DFT results

When a defect pair of hydrogen in an interstitial position and aluminum on the silicon site in α-quartz SiO2 (q = -1, S = 1/2, approximately C1 symmetry) is calculated with DD-PBE0 on HSE06 geometries (remark: this charge is never the stable one), the integrated spin density summed over all Al sites is 0.00 electrons, the integrated spin density summed over all H sites is 0.84 electrons, the integrated spin density summed over all O sites is 0.16 electrons and the integrated spin density summed over all Si sites is 0.00 electrons.
We ran r2SCAN+rVV10 on the reaction O-GaMe2* + N2O → O-GaMe(OMe)* + N2 (oxidant's insertion; following O-H* + GaMe3 → O-GaMe2* + CH4; the grafted Ga is bonded to one O and one OH of the surface) on hydroxyl-covered β-Ga2O3(010) surface bearing 5.8 terminal and 5.8 bridging OH groups nm⁻² (surface cell area 1.37 nm²) and found that its d(Ga–O) at the TS (bond formed) is 2.09 Å, its d(C–O) at the TS (bond formed) is 2.22 Å, its R(Ga-C) in the transition-state geometry, bond broken is 2.16 Å, its R(O-N) in the transition-state geometry, bond broken is 1.50 Å and its minimum possible magnitude of the imaginary frequency at the saddle point is 756 1/cm.
We ran optB88-vdW//r2SCAN+rVV10 on the reaction Hf(OtBu)4 → C16H35HfO4* + H* (by C-H scission; Hf(OtBu)4 = tetrakis(tert-butoxo)hafnium) at a full inhibitor layer of acetic acid (bound by AcOH → C2H3O2* + ½ H2; 7.6 per nm²) on bare (0001) face of ruthenium (1.57 nm² surface unit cell) (remark: not checked against measurements; from a constrained structure, not a true saddle; the inhibitors move aside, over an unknown barrier) and found that its saddle-point energy relative to the isolated reactants is 4.00 eV, its barrier height measured from the adsorbed state is 5.02 eV and its change in transition-state energy due to the inhibitor (inhibited − uninhibited, most favorable site on each) is 5.72 eV.
When the decomposition of adsorbed Al(acac)I to adsorbed Al(acac) and an adsorbed iodine atom on the Al/Rh-terminated (110) surface of RhAl (acac: acetylacetonate) is calculated with rev-vdW-DF2 (remark: an earlier saddle may be higher), the aluminum-iodine distance in the activated complex (bond being broken) is 4.49 Å, the transition-state imaginary-mode wavenumber with immobile slab atoms, sign dropped is 14 1/cm, the net atomic Bader charges summed over the adsorbate in the transition state is 0.71 e and the ZPE correction to the forward barrier is 0.00 eV.
When the indium–vacancy pair in diamond cubic Si (charge +1, atom: In with 6 Si at 2.88 Å, part of the defect) is calculated with r2SCAN ΔSCF (remark: such values missed their lab check, which had only other elements; one k-point can split like atoms by about 0.3 eV; less sure, as charge may have moved towards the hole), the In 3d core-level binding energy shift relative to substitutional In on the Si site in charge state -1 is 1.37 eV and the final-state screening term in ΔEB(In 3d) relative to In_Si(q = -1) is -0.07 eV.
When an O atom (bonded to 1 In, 1 Ga and 2 Zn; 3.17 Å from the defect) at an O vacancy (charge +2; the missing O was bonded to 2 In and 1 Zn; nearest metals Zn at 2.0 Å, In at 2.5 Å, In at 2.6 Å, Zn at 2.8 Å and Zn at 3.0 Å) in a-InGaZnO4 (cooling rate 270 K/ps) is calculated with r2SCAN meta-GGA (remark: not checked against measurements; a learned potential made the glass; includes a lasting rearrangement of the glass; without the cell's charged background, about 0.2 eV higher per unit of positive charge; with the core hole its sign may differ), the initial-state O 1s binding energy relative to the average for oxygen in the defect-free film is 0.66 eV and the initial-state chemical shift of the O 1s XPS binding energy from the same atom's defect-free value is 0.07 eV.
We ran PBEsol ΔSCF on r2SCAN+rVV10 geometries on a C atom (in CO; bonded to O, and to 3 Mo of the surface) of the adsorbed product of the step CoCp(CO)2 → Co(C5H5)(CO)* + CO* on adsorbate-free Mo (110) facet (surface concentration Γ = 0.89 nm⁻²) (remark: not checked against measurements; the product may have lower forms) and found that its C 1s binding energy shift vs. C bound to O and Co in gaseous CpCo(CO)2 (adsorbate-free surface's work function added) is -3.38 eV.
We ran r2SCAN+rVV10 on the reaction O-H* + BuCCH → O-(BuCCH·H)* (BuCCH = 1-hexyne) on amorphous HfO2 with 6.7 OH per nm² (1.19 nm² cell) (remark: one patch of a glass that a learned potential made) and found that its lower bound on the saddle-point imaginary frequency is 309 1/cm.
We ran DFT (PBEsol) on AlN with dual cation substitution by Mg (8.33%) and Ti (8.33%) in the layered-hexagonal (h-BN-type) phase, layers held planar (film constrained in plane to the (0001) net of the wurtzite phase, equibiaxial strain -3%, alloy modeled by one Al40Mg4Ti4N48 SQS) (remark: not checked against measurements) and found that its a-axis lattice constant is 3.061 Å and its unit-cell parameter c is 4.572 Å.
We ran scalar-relativistic r2SCAN on an isolated Al⁰–Tl⁰ atom pair (lowest-energy electronic solution found, interaction potential in units of the bare nucleus–nucleus Coulomb energy) (remark: not checked against measurements) and found that its screening function of the repulsive pair potential at 0.6 Å is 0.0344, its screening function of the repulsive pair potential at 0.7 Å is 0.0241, its screening function of the repulsive pair potential at 0.8 Å is 0.0174 and its screening function of the repulsive pair potential at 0.9 Å is 0.0124.
We ran HSE06 (partly with r2SCAN force constants) + T-matrix and Boltzmann transport on indium on the silicon site in 4H-SiC (P6_3mc) (polytype 4H, site Si_h, q = -1, carrier scattering excluded, direction-averaged) (remark: the same calculation in r2SCAN missed its lab check on dopants that give free carriers; the defect's scattering is probably a little low; from a small supercell, whose images affect the defect strongly) and found that its lattice thermal conductivity at 300 K for a defect concentration of 1 × 10¹⁷ cm⁻³ is 465 W/m·K, its phonon heat conductivity for 1 × 10¹⁸ defects per cubic centimetre at 300 K is 427 W/m·K, its lattice thermal conductivity κl (300 K, 1e19 defects/cm³) is 328 W/m·K and its lattice thermal conductivity at 300 K for a defect concentration of 1 × 10²⁰ cm⁻³ is 174 W/m·K.
We ran B2GP-PLYP-D3(BJ)//ωB97X-D3(BJ) on the production of NH2⁻ plus TaCl2 by dissociative attachment of a free electron to vapor-phase TaCl2(NH2) (remark: not checked against measurements; a ground state's spin is unsure) and found that its thermochemical reaction threshold ΔE(0 K) is 3.84 eV.
We ran HSE06 on r2SCAN geometries on an O atom (neighbours Ga at 1.86 Å (which has 4 O), Zn at 2.02 Å (4 O), Zn at 2.10 Å (4 O), In at 2.34 Å (5 O); 2.66 Å from the defect) at interstitial H (charge -1; as H on metal; nearest metals Ga at 1.7 Å, In at 1.9 Å, Zn at 2.7 Å, In at 3.1 Å and Zn at 3.2 Å) in amorphous In-Ga-Zn-O (In:Ga:Zn = 1:1:2) (remark: such values missed their lab check; a learned potential made the glass; usually not the lowest form at this charge; the sign means little, as η is near 1) and found that its ¹⁷O quadrupole coupling C_Q (eQV_zz/h) is 2.10 MHz and its quadrupole asymmetry parameter η is 0.91.
When the electron-attachment-induced cleavage of vapor-phase HOCH2CH2OH into neutral HOCH2CH2O and the atomic hydrogen anion (parent molecule: ethylene glycol) is calculated with PBE0-D3(BJ)//ωB97X-D3(BJ) (remark: not checked against measurements), the thermochemical reaction threshold ΔE(0 K) is 3.64 eV.
When the SiCl2 adsorption complex on clean Cu(111) (non-dissociative adsorption, θ = 1.14 nm⁻²) is calculated with r2SCAN+rVV10 (remark: a lower site may have been missed; at best metastable, as a reacted form is lower in r2SCAN+rVV10), the shortest bond length between an Si atom of the adsorbate and an Cu atom of the surface is 2.27 Å and the largest change in Si-Cl bond length on adsorption is -0.003 Å.
We ran r2SCAN with HSE06 band edges on sulfur on the oxygen site in rutile (TiO2) (best-case growth conditions for incorporation, μ_S = -0.67 eV and μ_O = -3.42 eV with the elemental standard states as zero) (remark: an unsure finite-size correction; not checked against measurements) and found that its charge-state +6 formation energy (EF at the VB maximum) is -11.13 eV.